First-principles data

Formula & Space group & Case & Method & Electronic density of states near the Fermi level (within about 0.2 eV) [states/eV per atom] & Spin polarisation near the Fermi level [%] & Maximum spin magnetic moment on a single atom [μB] \\
\hline
AgCoGdB$_2$ & I$\bar{4}$m2, tetragonal & at 4 GPa & PBEsol & 0.731 & -7.33 & 6.815 \\